First-principles data

formula  space group  system  functional  remark  result
monoclinic VB₂F₈  C2/m, No. 12  -  r²SCAN+D3(BJ)  -  cell length a 9.452 Å; cell length b 5.882 Å; lattice constant c 4.794 Å
Nb5In  P4/mmm  (101) surface, 9.6 Å film  r²SCAN+SOC  -  surface energy 2.22 J/m2
tetragonal Ag₂Cu₃  P4/mmm, No. 123  (100) face, 4.2 Å thick film  DFT-PBEsol  -  DOS near EF (about ±0.2 eV) 0.302 states/eV per atom
orthorhombic RbKAuAs  Ama2, No. 40  zinc incorporated on the gold sublattice (ZnAu), 1-in-8 replacement  DFT-HSE06  doubtful: the k-mesh, or the interpolation on it, may be too coarse  calculated largest energy gap near the Fermi level 1.147 eV; net magnetic moment of the simulation cell (spin only) 1 μB; maximum spin magnetic moment on a single atom 0.039 μB
monoclinic Nb₂W₂S₃Se₅  Pm, No. 6  iodine incorporated on the selenium sublattice (ISe) (site 1 of 5), 1-in-10 replacement  HISS  -  DOS near EF (about ±0.4 eV) 0.269 states/eV per atom
monoclinic PtSTe  C2/m, No. 12  neutral sulfur on the platinum site (SPt), 36-site supercell  DFT-r2SCAN  -  DOS near EF (about ±0.4 eV) 0.254 states/eV per atom
monoclinic Lu₂ZnO₄  C2/m, No. 12  neutral vacant oxygen site (VO) (site 2 of 4), 28-atom simulation cell, with respect to the elemental phases  DFT-r2SCAN  -  formation energy 5.36 eV
triclinic Te₂As₂S  P-1, No. 2  -  r²SCAN+D3(BJ)  -  V/N 28.2 Å³/atom
hexagonal TaZn₃  P6₃/mmc, No. 194  (0001) face, 6.7 Å thick film  DFT-HSE06  -  calculated VBM–CBM gap 0.00 eV
orthorhombic Cu₂CdGeS₂Te₂  Fmm2, No. 42  -  DFT-HSE06  -  calculated largest energy gap near the Fermi level 0.831 eV; calculated ε(lowest unoccupied) − ε(highest occupied) 0.831 eV
tetragonal Pt₅Cu₄  I4/mmm, No. 139  (100) face, 16.1 Å thick film  DFT-r2SCAN  -  surface energy 1.81 J/m2
hexagonal Ta₂NbVN₄  P-6m2, No. 187  (11-20) face, 5.8 Å thick film  DFT-r2SCAN  doubtful: differences from other cells or methods may come from unequal k-meshes, smearings or other settings  maximum spin magnetic moment on a single atom 1.124 μB